DFT results

| Compound | Symmetry | System | Functional | Result |
|---|---|---|---|---|
| Sn2GeSi | R-3m | +2.4% equibiaxial strain in (11-20) | PBEsol | D(E) averaged from about 0.2 eV below to about 0.2 eV above EF 0.162 states/eV per atom; avg. in-plane stress (+ = tension) 2.465 GPa |
| Fe5Si | P-3m1 | - | LDA | D(E) averaged from about 0.2 eV below to about 0.2 eV above EF 0.842 states/eV per atom; spin polarization near EF -19.12 %; maximum local spin moment 2.324 Bohr magnetons |
| Pd3Au | Cmmm | - | PBEsol | D(E) averaged from about 0.2 eV below to about 0.2 eV above EF 1.490 states/eV per atom; mean Fermi velocity ⟨vF⟩ 2.754 10⁵ m/s |
| SrCaIrPtSn4 | Amm2 | (001) in-plane biaxial strain of +1%, no out-of-plane cell relaxation | HISS | D(E) averaged from about 0.2 eV below to about 0.2 eV above EF 0.293 states/eV per atom; E_strain 3.289 meV/atom; avg. in-plane stress (+ = tension) 2.127 GPa |
| ZrPd5Ga | P4/mmm | uniaxial strain ε = +2% along [001] | rMS-RPBEl | D(E) averaged from about 0.2 eV below to about 0.2 eV above EF 0.197 states/eV per atom |
| Ga4SbBi3 | R3m | under +3.38% shear between [1-100] and [0001] | r2SCAN | D(E) averaged from about 0.2 eV below to about 0.2 eV above EF 0.052 states/eV per atom; E_strain 2.625 meV/atom; shear stress 0.802 GPa |
| PtO | P63mc | - | LDA | D(E) averaged from about 0.2 eV below to about 0.2 eV above EF 0.651 states/eV per atom; mean Fermi velocity ⟨vF⟩ 4.065 10⁵ m/s |
| HfZnBi | I4/mmm | - | OFR2 | D(E) averaged from about 0.2 eV below to about 0.2 eV above EF 0.460 states/eV per atom |
| Ta3Ir2PdGaAlIn | Pm | +1.5% uniaxial strain along [001] | OFR2 | D(E) averaged from about 0.2 eV below to about 0.2 eV above EF 0.449 states/eV per atom |
| MnFe2Pt2Pd5 | P4mm | -1.6% equibiaxial strain in (001) | LDA | D(E) averaged from about 0.2 eV below to about 0.2 eV above EF 1.059 states/eV per atom; spin polarization near EF -23.24 %; maximum local spin moment 3.709 Bohr magnetons |
| Pb2In2S3Po2 | P-3m1 | - | rev-vdW-DF2 | D(E) averaged from about 0.2 eV below to about 0.2 eV above EF 0.191 states/eV per atom |
| MgPtGa | P63/mmc | - | SCAN+rVV10 | D(E) averaged from about 0.2 eV below to about 0.2 eV above EF 0.289 states/eV per atom; relative total energy (I4mm phase taken as zero) -102.6 meV/atom |